Computed values

crystal & system & theory & remark & result \\
\hline
hole-induced peroxide defect (self-trapped holes, net charge +2) in amorphous In-Ga-Zn oxide of atomic ratio In:Ga:Zn = 5:1:3 & on atoms within a few Å of an O site at the top of the valence band, originally bonded to Zn at 1.98 Å, Ga at 1.99 Å, Zn at 2.16 Å, In at 2.16 Å & DD-PBE0 & a learned potential made the glass; not checked against measurements, and a related check on crystals missed; a single hole may be bound too weakly; one site in one model & correlation energy U including structural relaxation -0.96 eV \\
substitutional N on the O site in amorphous Ga-Zn-O (Ga:Zn = 5:1) & O site originally coordinated by three Ga atoms at 1.84, 1.92 and 1.96 Å & HISS & a learned potential made the glass; not checked against measurements, and a related check on crystals missed; a single hole may be bound too weakly; one site in one model & correlation energy U including structural relaxation 0.88 eV \\
N on O's site in amorphous In-Ga-Zn oxide (In:Ga:Zn = 2:3:1) & mean over sites & HISS & a learned potential made the glass; not checked against measurements, and a related check on crystals missed; a single hole may be bound too weakly & correlation energy U including structural relaxation -0.03 eV \\
N on O's site in amorphous In-Ga-Zn oxide (In:Ga:Zn = 2:1:3) & at an O site originally bonded to Ga at 1.78 Å, Zn at 1.88 Å, Zn at 1.97 Å & HISS & a learned potential made the glass; not checked against measurements, and a related check on crystals missed; a single hole may be bound too weakly; one site in one model & correlation energy U including structural relaxation 0.83 eV \\
hole-induced peroxide defect (self-trapped holes, net charge +2) in amorphous In-Ga-Zn oxide of atomic ratio In:Ga:Zn = 1:1:2 & on atoms up to a few Å from a valence-band-edge O atom initially bound to Zn (1.88 Å), Zn (1.90 Å) and Zn (1.91 Å) & DFT-HSE06 & a learned potential made the glass; not checked against measurements, and a related check on crystals missed; a single hole may be bound too weakly; one site in one model; includes a lasting rearrangement of the glass & correlation energy U including structural relaxation -0.14 eV \\
Si vacancy near the interface of SiO2 on 4H-SiC(11-20) & distance to interface 2: 6.8 Å, within 4H-SiC, site coordination: 4 C & HISS & one site in one model; the same calculation in HSE06 missed its lab check & U_eff = E(q+1) + E(q−1) − 2E(q) at q = -2 0.32 eV; U_eff = E(q+1) + E(q−1) − 2E(q) at q = -3 0.55 eV \\
an O vacancy near the interface of SiO2 on GaN(1-100) & 3.5 Å into the amorphous SiO2 from interface 2, at a site bonded to 2 Si & TASK & one site in one model; the same calculation in HSE06 missed its lab check & U_eff = E(q+1) + E(q−1) − 2E(q) at q = +1 -1.34 eV \\
a-In-Zn-O (In:Zn = 5:1) containing an O_i defect & site relaxing to a peroxide at q = 0, d(O–In) = 2.13, 2.21 Å on the first O and 2.14, 2.33, 2.63 Å on the second & DD-PBE0 & a learned potential made the glass; not checked against measurements, and a related check on crystals missed; a single hole may be bound too weakly; one site in one model & correlation energy U including structural relaxation -1.00 eV \\
interstitial O in amorphous In-Ga oxide (In:Ga = 2:1) & at a site where it rests at charge 0 as a peroxide ion, with O bonded to Ga at 1.96 Å, Ga at 2.23 Å, and O bonded to Ga at 1.96 Å, In at 2.28 Å & DFT-HSE06 & a learned potential made the glass; not checked against measurements, and a related check on crystals missed; a single hole may be bound too weakly; one site in one model & correlation energy U including structural relaxation -0.52 eV \\
a-In-Zn-O (In:Zn = 1:2) containing an O_i defect & at a site where it rests at charge 0 as a peroxide ion, with O bonded to Zn at 1.95 Å, Zn at 2.30 Å, In at 2.31 Å, and O bonded to Zn at 1.93 Å, Zn at 2.11 Å, Zn at 2.41 Å & HSE06 (relaxed in HSE06) & a learned potential made the glass; not checked against measurements, and a related check on crystals missed; one site in one model & correlation energy U including structural relaxation -0.55 eV \\
nitrogen incorporated in place of oxygen in an amorphous oxide of In, Ga and Zn in the atomic ratio 3:2:1 & O site originally coordinated by Ga (1.97 Å) and three In (2.12, 2.19 and 2.22 Å) & HISS & a learned potential made the glass; not checked against measurements, and a related check on crystals missed; a single hole may be bound too weakly; one site in one model & correlation energy U including structural relaxation 0.66 eV \\
oxygen interstitial near the heterointerface of an amorphous SiO$_2$ film on amorphous InGaZnO$_4$ & 6.2 Å inside amorphous InGaZnO$_4$ from interface 2, coordinated by 1 In, 1 O and 1 Zn in the +2 charge state and by 2 Ga, 1 In and 1 Zn in the -2 state & HISS & one site in one model; includes a wider rearrangement of the stack; the defect moves or rebonds away from this site; not converged with the cell's size; its depth differs with its charge; the same calculation in HSE06 missed its lab check & U_eff = E(q+1) + E(q−1) − 2E(q) at q = -1 -1.26 eV \\
interstitial O in amorphous In-Ga-Zn-O with an In:Ga:Zn atomic ratio of 1:1:4 & at a site where it rests at charge 0 as a peroxide ion, with O bonded to Zn at 2.09 Å, Zn at 2.48 Å, In at 2.58 Å, and O bonded to Zn at 2.07 Å, In at 2.20 Å, In at 2.23 Å & HISS & a learned potential made the glass; not checked against measurements, and a related check on crystals missed; a single hole may be bound too weakly; one site in one model & correlation energy U including structural relaxation -0.26 eV \\
interstitial O in amorphous In-Ga-Zn-O with an In:Ga:Zn atomic ratio of 2:1:2 & at a site where it rests at charge 0 as a peroxide ion, with O bonded to Ga at 2.12 Å, In at 2.23 Å, and O bonded to Ga at 1.94 Å, Zn at 1.97 Å & HISS & a learned potential made the glass; not checked against measurements, and a related check on crystals missed; a single hole may be bound too weakly; one site in one model & correlation energy U including structural relaxation -0.94 eV \\
near-interface Si_Hf in an a-HfO$_2$/a-InGaZnO$_4$ stack & at a depth of 2.5 Å in amorphous HfO$_2$ from interface 2, 6-fold coordinated by O & DFT-r2SCAN & one site in one model; includes a wider rearrangement of the stack; the same calculation in HSE06 missed its lab check & U_eff = E(q+1) + E(q−1) − 2E(q) at q = +1 -0.70 eV \\
N on O's site in amorphous In-Ga oxide (In:Ga = 1:1) & at an O site originally bonded to In at 2.05 Å, In at 2.06 Å, In at 2.09 Å & DFT-r2SCAN & a learned potential made the glass; not checked against measurements, and a related check on crystals missed; a single hole may be bound too weakly; one site in one model & correlation energy U including structural relaxation -0.03 eV \\